Computed values

amorphous 1:2:1 indium-gallium-zinc oxide, In atom (bonded to 4 O; to 5 O without the defect; 2.44 Å from the defect) at an O vacancy (charge +2; the missing O was bonded to 2 In and 1 Ga; nearest metals Ga at 2.4 Å, In at 2.4 Å, In at 2.4 Å, Zn at 3.0 Å and In at 3.6 Å); LAK on r2SCAN geometries (remark: such values missed their lab check, which had only other elements; a learned potential made the glass); C_Q(¹¹⁵In): -304 MHz
reaction AlH3(N(CH3)3)* → AlH2(N(CH3)3)* + H* on Ir(111) precovered with 3.1 acac per nm², 1.61 nm² cell, acac: acetylacetonate; r2SCAN+rVV10//rev-vdW-DF2 (remark: the same calculation in rev-vdW-DF2 missed its lab check on clean surfaces' barriers; the layer has a lower arrangement that the search missed; the layer rearranges into a higher form than its reference, and a lower one may exist; the search may have missed a lower arrangement of the layer; the clean surface's cell may differ in width); ΔE_a,app (covered − clean), with gas-phase reference states: 1.33 eV
SiO2 on GaN(1-100), Ga atom (bonded to 3 N at 1.98 to 2.03 Å and 1 Ga at 2.62 Å; 1.8 Å from the defect's centre; 3.8 Å into the GaN from the interface) at an N vacancy (charge -1; 4.4 Å into the GaN from the interface) in a stack; PBEsol ΔSCF on HSE06 geometries (remark: atoms' shifts narrowly missed their lab check; one small model of the interface); shift in the gallium 2p core-electron binding energy from its mean inside the pristine GaN: -0.90 eV; initial-state part of ΔE_B(Ga 2p) w.r.t. the mean E_B of interior sites in GaN with the defect absent: -0.44 eV; screening contribution to the Ga 2p core-level shift, referenced to the average inside the GaN without the defect: -0.46 eV
PtAl2 (space group #225), Mn diffusion by exchange with a vacancy, occupying the Al lattice site, associated with a missing Al atom; RPBE on r2SCAN geometries (remark: not checked against measurements; activation energies built on it missed their lab check); migration barrier in all three dimensions: 0.87 eV; energy of the highest solute–vacancy exchange transition state above the lowest-energy solute–vacancy pair: 0.63 eV
formation of [Hg(CH2N5)2(H2O)2] from [Hg(CH3N5)(OH)(H2O)2]⁺ and CH2N5⁻ in aqueous solution with loss of H2O, ligand, in any protonation state: 5-aminotetrazolate; r2SCAN-D4/SMD//B3LYP-D4 with no outer waters (remark: the same calculation in ωB97M-V/SMD missed its lab check; the method's mean absolute error on like measurements is 10.1 log units); binding constant expressed as log10 K at 25 °C: 9.6
IrSi (space group #62), Bi diffusion by exchange with a vacancy, substitutional on the Si site, paired with a Si vacancy, b < a < c setting; PBEsol on r2SCAN geometries (remark: not checked against measurements); vacancy–solute binding energy, positive for attraction: 0.69 eV
SiH3CH3(ads) → SiH2CH3(ads) + H(ads) on MoSi2(112) (tetragonal, Si termination, O precoverage 12.1 nm⁻²), 1.24 nm² of surface per periodic cell; optB88-vdW//rev-vdW-DF2 (remark: the same calculation in rev-vdW-DF2 missed its lab check on clean surfaces' barriers; the surface itself rearranges; the layer has a lower arrangement that the search missed; may include a further rebuilding of the surface); activation energy from the adsorbed reactant: 1.40 eV; reverse E_a relative to isolated adsorbed products: 1.27 eV
hydrogen-passivated Si(100)-2×1 surface with a single H on every dimer atom, Zr atom (in C9H17N2Zr; bonded to 2 N and 5 C, and to Si of the surface) of the adsorbed product of the step Si-H* + ZrCp(NMe2)3 → Si-Zr(C5H5)(NMe2)2* + HNMe2, adsorbed at an areal density of 0.85/nm²; PBEsol ΔSCF on r2SCAN+rVV10 geometries (remark: not checked against measurements; the product may have lower forms; less sure for a transition metal in a compound); ΔE_B Zr 3d5/2 relative to ZrCp(NMe2)3 in the gas phase, Zr with 3 N and 5 C neighbours: -0.19 eV
an NbOI2-type monolayer of TiOBr2, relaxed from a polar start; PBEsol (remark: not checked against measurements); calculated electronic band gap: 1.28 eV
wurtzite AlN, Al interstitial, total magnetic moment 0 μB for q = +3 and 1 μB for q = +2, metastable configuration at q = +2; HSE06 (remark: one charge is never the lowest (negative U)); configuration-coordinate difference ΔQ between the q = +3 and q = +2 equilibrium geometries: 5.24 amu^½ Å; ΔR_max between charge states +3 and +2: 0.63 Å
reaction Ru(Me-amd)2(CO)2* → Ru(Me-amd)(CO)2* + Me-amd* on Ru(0001), Me-amd: N,N'-dimethylacetamidinate; harmonic transition-state theory on r2SCAN+rVV10//rev-vdW-DF2 (remark: the same calculation in rev-vdW-DF2 missed its lab check on barriers; a ligand is bound by another atom than usual; DFT didn't follow the whole path); log10 of the backward rate constant in site⁻¹ s⁻¹ at 300 °C and unit coverages: 4.0
rocksalt Al0.75Sc0.25N co-doped with 2.08% Hf on the cation sublattice and 2.08% C on the anion sublattice, zero pressure, one Al35Sc12HfCN47 SQS; PBEsol (remark: not checked against measurements); unit-cell edge length a: 4.189 Å
a-InGaO (In:Ga = 1:2), Ga atom (neighbours O at 1.81, 1.89 and 1.92 Å; H at 1.54 Å; nearest metal Ga at 2.93 Å; 1.54 Å from the defect) at an O vacancy with two H 3.5 and 4.1 Å away (charge 0; as two H on metals; the missing O was bonded to 1 In and 2 Ga; the metals nearest to the vacant site are Ga at 2.0 Å, In at 2.0 Å, Ga at 2.3 Å, In at 3.0 Å and In at 3.5 Å); HSE06 ΔSCF on r2SCAN geometries (remark: not checked against measurements; a learned potential made the glass); ΔBE(Ga 2p) relative to the Ga mean in the defect-free film: -0.21 eV
a free-standing (111) film of 6 cation layers cut from polar orthorhombic (Pca21) HfO2, polar axis c, with 1 × (OH⁻ added on the positive face and H⁺ added on the negative face), doped with 2 Al for Hf and 1 O vacancy per 45 Å² cell, dopants in the middle layers; r2SCAN+rVV10 (remark: not checked against measurements; the doped film is only metastable); avg. effective CN of Al: 4.4; mean aluminum bond length ⟨d⟩: 1.846 Å; mean Al Bader charge: 2.51 e; closest Al···Al contact distance: 5.02 Å; shortest Al–vacancy distance d(Al–V_O): 2.20 Å; bond-vector change averaged over bonds far from the dopants: 0.08 Å
amorphous In-Ga-Zn oxide (In:Ga:Zn = 1:1:4), O atom (bonded to 2 In and 1 Ga; 3.36 Å from the defect) at an O vacancy with one H 4.2 Å away (charge -1; as H on metal; the missing O was bonded to 4 Zn; the metals nearest to the vacant site are Zn at 1.5 Å, Zn at 1.7 Å, In at 2.1 Å, Zn at 2.7 Å and Zn at 3.3 Å); LAK on r2SCAN geometries (remark: such values missed their lab check; a learned potential made the glass; it may ionize in a larger cell; metals trap two of the electrons, and in HSE06 such forms are almost never as stable as charge +1); ¹⁷O QCC (C_Q): 4.42 MHz
P-4m2 InAlP2 doped with 3.4×10^20 cm^-3 O on P sites (1.56% substitution), ordered-alloy model without spin-orbit coupling, periodic arrangement of neutral dopant atoms, undoped bulk r2SCAN cell dimensions; LAK on r2SCAN geometries (remark: not checked against measurements); calculated mean energy of the lowest majority-spin impurity band in the gap above the valence band edge: 0.51 eV; calculated lower band edge of the lowest impurity band in the majority-spin channel inside the gap, above the valence-band top: 0.34 eV; calculated upper edge of the lowest majority-spin in-gap impurity band above the VBM: 0.57 eV; filling of the lowest majority-spin dopant-induced band inside the gap: 100 %; fraction on O of the lowest majority-spin impurity band in the gap: 12 %; percentage of the lowest majority-spin in-gap impurity band on the neighbors of O: 41 %
HfZrO4 (space group Pc), C on O's site next to Si on Hf's site, polar orthorhombic phase, Hf and Zr in alternate (001) planes, charge -1, spin 1/2, on the O site with 2 Hf and 2 Zr at a mean 2.19 Å, about C1 symmetry, nucleus: O with 2 Zr at 2.03 to 2.12 Å and 1 Hf at 2.04 Å, 2.48 Å from the atom with the most spin; HSE06 (remark: this charge is never the stable one); p-projected spin magnetization within the atom's PAW sphere: 0.047 electrons
wurtzite GaN (space group #186), Sc–Be defect pair (Sc(Ga)–Be(Ga)), total magnetic moment 1 μB for q = 0 and 0 μB for q = -1; HISS (remark: this method missed its lab check); E(−1/0) - E_VBM: 0.97 eV; E_CBM - E(−1/0): 3.09 eV
am-Al2O3 with a surface F concentration of 7.2 at./nm², surface Al atom (bonded to F, H and 4 O; 1.8 Å below the adsorbate-free surface's top heavy atom) beside intact adsorbed SiHMe3, adsorbed at an areal density of 0.90/nm²; r2SCAN ΔSCF on r2SCAN+rVV10 geometries (remark: its lab check passed, but had no case like this; one small patch, and a learned potential made the glass; the surface is metastable, as it has a lower form); Al 2p3/2 binding energy shift relative to the substrate peak: 0.49 eV; initial-state Al 2p3/2 chemical shift referenced to the substrate signal: 0.55 eV; Al 2p3/2 XPS shift due to final-state effects, measured from the substrate's own peak: -0.06 eV
Ge atom migration along the coincidence-matched Cu(111)/TiN(111) heterointerface with Ti-terminated TiN, 4:3 surface unit cells, twist angle 30°, in-plane strain in TiN of -2.4% and -2.4%; PBEsol (remark: the same calculation in r2SCAN missed its lab check; an idealized interface); substitutional germanium energy relative to the most stable germanium state there: 0.00 eV; energy of substitutional Ge paired with an Cu-site vacancy, relative to the lowest-energy Ge state there: 0.75 eV; relative energy of the Ge interstitial or interstitialcy, referenced to the most stable Ge state there: 0.97 eV
Cu3Al (space group #59), free-standing wire, 0.49 nm across and running along [001],, with a the shorter of a and b, 7 atoms per period, composition Al2Cu5; PBEsol on rescaled r2SCAN geometries (remark: not checked against measurements; partly reconstructed from the ideal cut; run without spin, though it may be magnetic); energy per atom relative to the bulk crystal at 0 K (excess atoms referenced to Al metal): 1.239 eV/atom; 0 K surface excess energy per nominal area with a metallic Al reservoir for off-stoichiometric atoms: 2.03 J/m^2
InAs (space group #216), under (111)[11-2] shear, all other stress components relaxed; PBEsol (remark: not checked against measurements); shear strain (engineering) at peak stress: 31.5 %
one C atom on free-standing monolayer h-BN with a single B vacancy; HSE06-D3(BJ) on r2SCAN+rVV10 geometries (remark: r2SCAN+rVV10 missed the one such barrier measured; partly strain, at r2SCAN+rVV10's lattice constant); TS energy for passing through the layer relative to the pristine-layer adatom: -12.77 eV
parallel GaSe bilayer along the AbbA BccB → AbbA CaaC sliding path, P = 4 GPa along the layer normal, ABC notation starting at the bottom, uppercase for anion sites; rev-vdW-DF2 (remark: not checked against measurements); in-plane lattice constant held at the single-layer value: 3.783 Å; change in the potential step ΔV = V(vacuum above) − V(vacuum below): 101.7 mV; out-of-plane 2D switchable polarisation (magnitude of ΔP_z/2): 0.450 pC/m; C11 component of the monolayer's 2D stiffness tensor: 72.4 N/m; C12 component of the monolayer's 2D stiffness tensor: 16.2 N/m